* amorphous InGaZnO4 of low density (5.24 g/cm³), O atom (bonded to 1 In, 1 Ga and 2 Zn at 1.90 to 2.13 Å), defect-free, quenched sample 4: r²SCAN (remark: such values missed their lab check; a learned potential made the glass) ¹⁷O quadrupolar coupling constant C_Q 1.73 MHz, quadrupolar asymmetry parameter ηQ 0.71
* amorphous indium-gallium oxide (1:5 In:Ga), O atom (bonded to 3 Ga at 1.81 to 2.04 Å), melt-quench model no. 2, without defects: r²SCAN (remark: such values missed their lab check; a learned potential made the glass) ¹⁷O quadrupolar coupling constant C_Q 4.81 MHz, quadrupolar asymmetry parameter ηQ 0.51
* In-Ga-Zn oxide (amorphous, 5:1:3 metal atomic ratio), O atom (bonded to 3 In; 3.31 Å from the defect) at an O vacancy holding one H (charge +1; as H on metal; the missing O was bonded to 3 In and 1 Zn; nearest metals In at 2.0 Å, In at 2.4 Å, In at 2.5 Å, Zn at 2.9 Å and In at 3.4 Å): LAK on r2SCAN geometries (remark: such values missed their lab check; a learned potential made the glass; the structure isn't a minimum in HSE06) ¹⁷O quadrupolar coupling constant C_Q 5.88 MHz
* In-Ga-Zn oxide (amorphous, 2:2:1 metal atomic ratio), O atom (bonded to 3 In at 2.02 to 2.15 Å), melt-quench model no. 8, without defects: r2SCAN with semicore states (remark: such values missed their lab check; a learned potential made the glass) ¹⁷O quadrupolar coupling constant C_Q 7.11 MHz
* In-Ga-Zn oxide (amorphous, 1:4:1 metal atomic ratio), O atom (bonded to 2 In and 1 Ga; 2.98 Å from the defect) at interstitial H (charge -1; as H on metal; nearest metals Ga at 1.6 Å, Ga at 2.9 Å, Ga at 3.1 Å, In at 3.2 Å and In at 3.2 Å): LAK on r2SCAN geometries (remark: such values missed their lab check; a learned potential made the glass; usually not the lowest form at this charge; includes a lasting rearrangement of the glass) ¹⁷O quadrupolar coupling constant C_Q -3.91 MHz
* amorphous indium-zinc oxide (2:1 In:Zn), O atom (bonded to 1 In and 3 Zn at 2.00 to 2.20 Å), melt-quench model no. 2, without defects: HSE06 on r2SCAN geometries (remark: such values missed their lab check; a learned potential made the glass) ¹⁷O quadrupolar coupling constant C_Q -3.02 MHz
* In-Ga-Zn oxide (amorphous, 2:3:1 metal atomic ratio), O atom (bonded to 3 Ga; 2.78 Å from the defect) at interstitial H (charge +1; as a hydroxyl; nearest metals Ga at 2.4 Å, Zn at 2.8 Å, In at 2.8 Å, In at 3.4 Å and In at 3.5 Å): HSE06 on r2SCAN geometries (remark: such values missed their lab check; a learned potential made the glass) ¹⁷O quadrupolar coupling constant C_Q 5.66 MHz
* In-Ga-Zn oxide (amorphous, 3:2:1 metal atomic ratio), O atom (bonded to 2 In, 1 Ga and 1 Zn; 3.26 Å from the defect) at an O vacancy holding one H (charge +1; as H on metal; the missing O was bonded to 3 In and 1 Ga; nearest metals Ga at 2.1 Å, In at 2.2 Å, In at 2.3 Å, In at 2.6 Å and Zn at 3.6 Å): HSE06 on r2SCAN geometries (remark: such values missed their lab check; a learned potential made the glass) ¹⁷O quadrupolar coupling constant C_Q -3.92 MHz